V2SeTe3 in P-3m1 / PBE+D3(BJ) / net moment: 0.28 μB per atom
NaBCl4 in Cmcm, no. 63 / PET-MAD-S 1.6 (machine-learned potential) / lowest optical phonon at the zone centre (negative if imaginary): 10.73 cm⁻¹
CoNiCu in Fmm2, no. 42 / LDA / density of states within about 0.2 eV of the Fermi level: 1.333 states/eV per atom / mean Fermi velocity: 2.412 10⁵ m/s / spin polarisation near the Fermi level: -72.32 % / largest spin moment on one atom: 1.635 μB
NiSe in P42/mmc / r²SCAN / elastic constant C13: 85.53 GPa / elastic constant C33: 191.9 GPa / elastic constant C44: 5.85 GPa / Poisson's ratio (Hill average): 0.416
InAl3N4 in P3m1, no. 156, at p = 4 GPa / GW (G₀W₀@PBE) / calculated smallest direct gap: 2.657 eV
WMo3S3Se5 in P3m1, no. 156 / PBE+D3(BJ) / mean electron mass: 0.64 electron masses
orthorhombic PtSi in Pnma / r²SCAN / bulk modulus: 189 GPa
ScMoC2 in P63/mmc, no. 194 / BLYP / density of states within about 0.2 eV of the Fermi level: 0.677 states/eV per atom
Li3PS2Se2 in P-421m, no. 113, Cmm2 atomic arrangement with 29% mixed pairs / PBE (remark: doubtful: the cells may differ in a second way, such as a distortion that only some of them made, so their differences needn't come from the stated change) / energy of formation: -0.85 eV per atom
Cs2NaMnF6 in Fm-3m, no. 225 / PBE / density of states within about 0.2 eV of the Fermi level: 0.495 states/eV per atom / spin polarisation near the Fermi level: 100 % / largest spin moment on one atom: 3.655 μB
YLuF6 in P2/m / LAK / energy of formation: -4.54 eV per atom
MgGeN2 in R-3m, no. 166, ε_biax = +2% in the (0001) plane / MACE-MPA-0+D3(BJ) (machine-learned potential) / energy relative to the unstrained cell: 12.19 meV/atom / mean in-plane stress, positive in tension: 9.714 GPa
Ge2PbSiN4 in I-4 / r²SCAN / density: 6.700 g/cm³ / mean distance to the nearest neighbour: 1.955 Å / lattice constant a: 5.288 Å / lattice constant c: 7.739 Å / mean distance from the Pb site to its 4 nearest neighbours: 2.549 Å
Cd4Hg2STe5 in P3m1, no. 156, uniaxially strained by +2% along [0001] / LDA / energy relative to the unstrained cell: 2.323 meV/atom / uniaxial stress, positive in tension: 1.175 GPa
W3MoS2Se6 in P3m1, -3% uniaxial strain along [1-100] / PBE+D3(BJ) / calculated smallest direct gap: 1.168 eV
Re2CoB2 in P4/mbm / PBEsol / density of states within about 0.2 eV of the Fermi level: 0.633 states/eV per atom
AlB2-type MgB2, uniaxially strained by +1.5% along [1-100] / PBE / mean transverse strain: -0.185 %
TaN in P63mc, no. 186 / PBE / density of states within about 0.2 eV of the Fermi level: 0.207 states/eV per atom / mean Fermi velocity: 2.958 10⁵ m/s
Mn2ZrTiO6 in R3 / PBEsol / energy of formation: -2.53 eV per atom
CaAgCoAs2 in I-4m2, -2.25% biaxial strain in the (110) plane, other dimensions held / PBEsol (remark: not the ground state) / mean distance to the nearest neighbour: 2.583 Å / shortest distance from As to its first shell of neighbours: 2.450 Å / longest distance from As to its first shell of neighbours: 2.476 Å
In5AlP6 in Cm / SevenNet-0 (machine-learned potential) / lowest optical phonon at the zone centre (negative if imaginary): 61.89 cm⁻¹
Ti9V4Si in P63/mmc / PBE / volume: 16.3 Å³ per atom
WSeTe in P-6m2, no. 187, ε_biax = +3% in the (0001) plane / rev-vdW-DF2 / energy relative to the unstrained cell: 21.94 meV/atom / mean in-plane stress, positive in tension: 4.908 GPa
MoVSn2S8 in C2/m, no. 12 / MACE-MPA-0 (machine-learned potential) / lowest optical phonon at the zone centre (negative if imaginary): -118.4 cm⁻¹
SrCaHf2O6 in Fm-3m, no. 225 / rSCAN (remark: doubtful: it includes the strain energy of another functional's geometry) / energy of formation: -3.66 eV per atom
Fe2Co3Pt3 in P-4m2, no. 115, ε_biax = +1.6% in the (001) plane / rSCAN / net moment: 1.62 μB per atom
AlGa2P3 in I-4m2, no. 119, ε_biax = +1% in the (001) plane / PBEsol / calculated smallest direct gap: 1.536 eV
moschelite (HgI), uniaxially strained by +0.75% along [100] / rev-vdW-DF2 / mean electron mass: 0.18 electron masses
TaNb3O8 in C2/m, no. 12 / MACE-MPA-0 (machine-learned potential) / volume: 12.2 Å³ per atom
Zr6AlSiC4 in P-6m2 / PBE / density of states within about 0.4 eV of the Fermi level: 0.291 states/eV per atom
TaGeSi in I4mm, no. 107 / PBE / volume: 15.6 Å³ per atom
CdSiCTe in P3m1, no. 156 / BLYP / density of states within about 0.2 eV of the Fermi level: 0.275 states/eV per atom / mean Fermi velocity: 3.182 10⁵ m/s